Relaxed structures from a DFT study of the reaction AlH(CH3)2* → Al(CH3)2* + H* on Al/Ni-terminated NiAl(110) precovered with 7.5 CH3 per nm²

They can include metastable forms and reference structures, such as a clean host or a free molecule. Learned potentials proposed many of the starting structures, and made any amorphous part.

A slab (Al32C7H21Ni32), relaxed in rev-vdW-DF2 with the first 32 atoms held:
92
Lattice="9.9787 0 0 -3.3262 9.408 0 0 0 22.5" pbc="T T F"
Ni 0 0 6
Al 2.495 0 6
Ni 4.989 0 6
Al 7.484 0 6
Al -0.832 2.352 6
Ni 1.663 2.352 6
Al 4.158 2.352 6
Ni 6.652 2.352 6
Ni -1.663 4.704 6
Al 0.832 4.704 6
Ni 3.326 4.704 6
Al 5.821 4.704 6
Al -2.495 7.056 6
Ni 0 7.056 6
Al 2.495 7.056 6
Ni 4.989 7.056 6
Al 0.832 1.176 8.037
Ni 3.326 1.176 8.037
Al 5.821 1.176 8.037
Ni 8.316 1.176 8.037
Ni 0 3.528 8.037
Al 2.495 3.528 8.037
Ni 4.989 3.528 8.037
Al 7.484 3.528 8.037
Al -0.832 5.88 8.037
Ni 1.663 5.88 8.037
Al 4.158 5.88 8.037
Ni 6.653 5.88 8.037
Ni -1.663 8.232 8.037
Al 0.832 8.232 8.037
Ni 3.326 8.232 8.037
Al 5.821 8.232 8.037
Al 4.163 2.348 9.97
Al 0.837 4.7 9.962
Al -2.493 7.055 9.978
Al 4.167 9.401 9.972
Ni 1.662 2.304 10.068
Al 9.149 2.33 10.072
Ni 6.687 2.372 10.093
Ni 3.371 4.721 10.068
Al 5.823 4.707 10.119
Ni 8.277 4.682 10.062
Ni 0.008 7.1 10.062
Al 2.516 7.062 10.072
Ni 4.996 7.055 10.127
Ni -3.323 9.402 10.127
Al -0.833 9.405 10.119
Ni 1.656 9.369 10.093
Ni 8.246 1.107 11.941
Ni 0.035 3.571 11.88
Ni 1.634 5.833 11.88
Ni 3.369 8.32 11.941
Al 5.787 1.2 11.984
Ni 3.358 1.293 11.951
Ni 4.89 3.458 11.951
Al 2.427 3.576 12.017
Al -0.755 5.826 11.982
Ni 6.745 5.966 11.962
Ni -1.714 8.117 11.962
Al 5.823 8.23 12.155
Al 0.847 1.202 12.335
Al 7.505 3.538 12.315
Al 4.138 5.856 12.335
Al 0.829 8.209 12.315
C 4.671 1.989 13.654
C 7.223 7.24 13.69
C 4.485 9.178 13.67
H 7.823 0.849 13.939
H 3.471 8.807 13.94
H 3.705 1.581 14.019
H 4.733 3.036 14.019
H 7.212 6.169 13.988
H -1.751 7.609 13.988
H 5.444 1.442 14.233
C 0.843 1.317 14.375
C 7.534 3.606 14.36
C 4.03 5.821 14.375
H 6.53 7.728 14.389
C 0.775 8.158 14.36
H 5.149 8.709 14.409
H 1.599 2.045 14.714
H 8.479 4.065 14.694
H 3.587 4.87 14.713
H 0.659 7.114 14.693
H -0.129 1.669 14.752
H 7.477 2.61 14.828
H 6.697 4.201 14.76
H 3.38 6.625 14.754
H 1.694 8.544 14.828
H -0.065 8.747 14.76
H 1.073 0.352 14.854
H 5.017 5.917 14.853
